Simulation summary

r2SCAN+rVV10 predicts that Au_2 on NH-terminated TiN(111), NH filling every site of the next N layer (lowest-energy structure lying parallel to the surface) (remark: an idealized termination) has a closest Au···Au contact within the cluster of 2.57 Å, a nearest-neighbour distance to surface H of 2.26 Å, a net atomic charge summed over the cluster, Bader method of -0.57 e, a net Hirshfeld spin moment of the cluster of 0.6 Bohr magnetons and a cluster/support interaction energy with the isolated cluster kept at its adsorbed geometry (positive for attraction) of 1.38 eV. r2SCAN+rVV10 gives cluster of 4 Au atoms on Ir(111) (lowest-energy structure lying parallel to the surface) a closest Au···Au contact within the cluster of 2.80 Å, a nearest-neighbour distance to surface Ir of 2.69 Å, a net atomic charge summed over the cluster, Bader method of -0.30 e, a net Hirshfeld spin moment of the cluster of 0.0 Bohr magnetons and a cluster/support interaction energy with the isolated cluster kept at its adsorbed geometry (positive for attraction) of 8.24 eV. r2SCAN+rVV10 predicts that a 6-atom Au cluster on α-cristobalite SiO2(101) at 4.9 F nm⁻² (lowest-energy structure lying parallel to the surface) (remark: the flat form isn't level) has a closest Au···Au contact within the cluster of 2.58 Å, a nearest-neighbour distance to surface F of 2.91 Å, a net atomic charge summed over the cluster, Bader method of 0.09 e, a net Hirshfeld spin moment of the cluster of 0.0 Bohr magnetons and a cluster/support interaction energy with the isolated cluster kept at its adsorbed geometry (positive for attraction) of 0.89 eV. GGA-PBEsol predicts that a 3-atom Au cluster on bare cubic TaN(100), distorted (lowest heaped or upright form) (remark: a soft, vacancy-free slab, unlike the real crystal) has a closest Au···Au contact within the cluster of 2.63 Å, a nearest-neighbour distance to surface Ta of 2.58 Å, a net atomic charge summed over the cluster, Bader method of -1.11 e, a net Hirshfeld spin moment of the cluster of 0.0 Bohr magnetons and a cluster/support interaction energy with the isolated cluster kept at its adsorbed geometry (positive for attraction) of 4.83 eV. r2SCAN+rVV10 predicts that Au_3 supported on non-terminated Si(100) with a p(2×2) buckled-dimer structure (lowest-energy structure lying parallel to the surface) (remark: may include a change of the surface itself) has a closest Au···Au contact within the cluster of 2.72 Å, a nearest-neighbour distance to surface Si of 2.31 Å, a net atomic charge summed over the cluster, Bader method of -1.45 e, a net Hirshfeld spin moment of the cluster of 0.0 Bohr magnetons and a cluster/support interaction energy with the isolated cluster kept at its adsorbed geometry (positive for attraction) of 7.69 eV. r2SCAN+rVV10 gives a cluster of 3 Au atoms on the bare TiC(100) surface (lowest-energy 3D or upright configuration) a closest Au···Au contact within the cluster of 2.61 Å, a nearest-neighbour distance to surface C of 2.06 Å, a net atomic charge summed over the cluster, Bader method of -0.34 e, a net Hirshfeld spin moment of the cluster of 0.0 Bohr magnetons and a cluster/support interaction energy with the isolated cluster kept at its adsorbed geometry (positive for attraction) of 5.28 eV. r2SCAN+rVV10 gives a 4-atom Au cluster on a free monolayer of MoS2, with one top S in 16 missing (lowest heaped or upright form) a closest Au···Au contact within the cluster of 2.56 Å, a nearest-neighbour distance to surface S of 2.40 Å, a net atomic charge summed over the cluster, Bader method of -0.45 e, a net Hirshfeld spin moment of the cluster of 0.0 Bohr magnetons and a cluster/support interaction energy with the isolated cluster kept at its adsorbed geometry (positive for attraction) of 4.24 eV. r2SCAN+rVV10 gives Au_5 cluster on uncovered β-Si3N4(0001) (lowest-energy structure lying parallel to the surface) (remark: the surface is metastable, as it has a lower form; the flat form isn't level) a closest Au···Au contact within the cluster of 2.57 Å, a nearest-neighbour distance to surface N of 2.09 Å, a net atomic charge summed over the cluster, Bader method of -0.83 e, a net Hirshfeld spin moment of the cluster of 0.5 Bohr magnetons and a cluster/support interaction energy with the isolated cluster kept at its adsorbed geometry (positive for attraction) of 8.81 eV. r2SCAN+rVV10 gives a 2-atom Au cluster on monolayer h-BN (lowest flat-lying form) a closest Au···Au contact within the cluster of 2.49 Å, a nearest-neighbour distance to surface N of 3.06 Å, a net atomic charge summed over the cluster, Bader method of -0.01 e, a net Hirshfeld spin moment of the cluster of 0.0 Bohr magnetons and a cluster/support interaction energy with the isolated cluster kept at its adsorbed geometry (positive for attraction) of 0.49 eV. r2SCAN+rVV10 gives a supported Au_5 cluster on bare α-Al2O3(0001) (lowest-energy 3D or upright configuration) a closest Au···Au contact within the cluster of 2.53 Å, a nearest-neighbour distance to surface O of 2.11 Å, a net atomic charge summed over the cluster, Bader method of -0.35 e, a net Hirshfeld spin moment of the cluster of 0.8 Bohr magnetons and a cluster/support interaction energy with the isolated cluster kept at its adsorbed geometry (positive for attraction) of 4.64 eV. r2SCAN+rVV10 gives a supported Au4 cluster on the bare (10-10) facet of ZnO in the wurtzite (B4) structure (lowest-energy structure lying parallel to the surface) a closest Au···Au contact within the cluster of 2.54 Å, a nearest-neighbour distance to surface O of 2.18 Å, a net atomic charge summed over the cluster, Bader method of -0.02 e, a net Hirshfeld spin moment of the cluster of 0.0 Bohr magnetons and a cluster/support interaction energy with the isolated cluster kept at its adsorbed geometry (positive for attraction) of 4.65 eV. r2SCAN+rVV10 gives cluster of 3 Au atoms on Mo(110) (lowest-energy 3D or upright configuration) a closest Au···Au contact within the cluster of 2.63 Å, a nearest-neighbour distance to surface Mo of 2.68 Å, a net atomic charge summed over the cluster, Bader method of -1.23 e, a net Hirshfeld spin moment of the cluster of 0.0 Bohr magnetons and a cluster/support interaction energy with the isolated cluster kept at its adsorbed geometry (positive for attraction) of 7.41 eV. r2SCAN+rVV10 predicts that a 4-atom Au cluster on Ru(0001), with a full layer of H in fcc hollows (lowest-energy structure lying parallel to the surface) has a closest Au···Au contact within the cluster of 2.72 Å, a nearest-neighbour distance to surface H of 2.02 Å, a net atomic charge summed over the cluster, Bader method of -0.23 e, a net Hirshfeld spin moment of the cluster of 0.0 Bohr magnetons and a cluster/support interaction energy with the isolated cluster kept at its adsorbed geometry (positive for attraction) of 4.55 eV. r2SCAN+rVV10 predicts that a 5-atom Au cluster on monolayer WS2 (lowest flat-lying form) (remark: the flat form isn't level) has a closest Au···Au contact within the cluster of 2.63 Å, a nearest-neighbour distance to surface S of 2.44 Å, a net atomic charge summed over the cluster, Bader method of 0.02 e, a net Hirshfeld spin moment of the cluster of 0.8 Bohr magnetons and a cluster/support interaction energy with the isolated cluster kept at its adsorbed geometry (positive for attraction) of 2.16 eV. r2SCAN+rVV10 predicts that cluster of 2 Au atoms on Ta(110) (lowest-energy structure lying parallel to the surface) has a closest Au···Au contact within the cluster of 3.05 Å, a nearest-neighbour distance to surface Ta of 2.67 Å, a net atomic charge summed over the cluster, Bader method of -1.41 e, a net Hirshfeld spin moment of the cluster of 0.0 Bohr magnetons and a cluster/support interaction energy with the isolated cluster kept at its adsorbed geometry (positive for attraction) of 7.92 eV. r2SCAN+rVV10 predicts that a 4-atom Au cluster on bare Ge(100), with buckled dimers (p(2×2)) (lowest heaped or upright form) has a closest Au···Au contact within the cluster of 2.62 Å, a nearest-neighbour distance to surface Ge of 2.38 Å, a net atomic charge summed over the cluster, Bader method of -0.82 e, a net Hirshfeld spin moment of the cluster of 0.0 Bohr magnetons and a cluster/support interaction energy with the isolated cluster kept at its adsorbed geometry (positive for attraction) of 7.23 eV. GGA-PBEsol predicts that Au_4 cluster on uncovered β-Mo2N(001) (lowest-energy 3D or upright configuration) has a closest Au···Au contact within the cluster of 2.58 Å, a nearest-neighbour distance to surface Mo of 2.65 Å, a net atomic charge summed over the cluster, Bader method of -1.32 e, a net Hirshfeld spin moment of the cluster of 0.0 Bohr magnetons and a cluster/support interaction energy with the isolated cluster kept at its adsorbed geometry (positive for attraction) of 6.95 eV. r2SCAN+rVV10 predicts that cluster of 6 Au atoms on Ag(111) (lowest-energy structure lying parallel to the surface) has a closest Au···Au contact within the cluster of 2.75 Å, a nearest-neighbour distance to surface Ag of 2.72 Å, a net atomic charge summed over the cluster, Bader method of -1.01 e, a net Hirshfeld spin moment of the cluster of 0.0 Bohr magnetons and a cluster/support interaction energy with the isolated cluster kept at its adsorbed geometry (positive for attraction) of 8.13 eV. r2SCAN+rVV10 predicts that cluster of 5 Au atoms on Al(111) (lowest-energy 3D or upright configuration) has a closest Au···Au contact within the cluster of 2.68 Å, a nearest-neighbour distance to surface Al of 2.46 Å, a net atomic charge summed over the cluster, Bader method of -5.34 e, a net Hirshfeld spin moment of the cluster of 0.0 Bohr magnetons and a cluster/support interaction energy with the isolated cluster kept at its adsorbed geometry (positive for attraction) of 10.80 eV. GGA-PBEsol predicts that cluster of 3 Au atoms on Rh(111) (lowest-energy 3D or upright configuration) has a closest Au···Au contact within the cluster of 2.60 Å, a nearest-neighbour distance to surface Rh of 2.63 Å, a net atomic charge summed over the cluster, Bader method of -0.28 e, a net Hirshfeld spin moment of the cluster of 0.0 Bohr magnetons and a cluster/support interaction energy with the isolated cluster kept at its adsorbed geometry (positive for attraction) of 5.62 eV. r2SCAN+rVV10 predicts that cluster of 5 Au atoms on Cu(100) (lowest-energy structure lying parallel to the surface) has a closest Au···Au contact within the cluster of 2.69 Å, a nearest-neighbour distance to surface Cu of 2.50 Å, a net atomic charge summed over the cluster, Bader method of -1.46 e, a net Hirshfeld spin moment of the cluster of 0.0 Bohr magnetons and a cluster/support interaction energy with the isolated cluster kept at its adsorbed geometry (positive for attraction) of 12.11 eV. r2SCAN+rVV10 gives Au_2 cluster on the clean m-HfO2(-111) surface (lowest-energy 3D or upright configuration) a closest Au···Au contact within the cluster of 2.47 Å, a nearest-neighbour distance to surface O of 2.09 Å, a net atomic charge summed over the cluster, Bader method of -0.11 e, a net Hirshfeld spin moment of the cluster of 0.0 Bohr magnetons and a cluster/support interaction energy with the isolated cluster kept at its adsorbed geometry (positive for attraction) of 1.82 eV.